Computed values

KNaCa2Cl2Br4 in Amm2
functional: TM
cell volume per atom: 28.4 Å³/atom

tetragonal CaCu2SiTe4 in I-42m, No. 121
functional: r2SCAN+D3(BJ)-ATM
electron effective mass m*: 0.55 mₑ

Cd3STe2 in Cm
functional: PBEsol
cell volume per atom: 30.8 Å³/atom

2H-SnS2 in P-3m1, +1.6% biaxial strain in the (10-10) plane
functional: HSE06+D3
calculated direct gap E_g,dir: 2.779 eV
E(ε) − E(0): 2.431 meV atom⁻¹
mean biaxial stress (tension positive): 1.098 GPa
measured: unstrained SnS2 (CdI2 type, P-3m1): smallest direct gap = 2.88 eV (single crystal, forbidden direct transitions, optical absorption)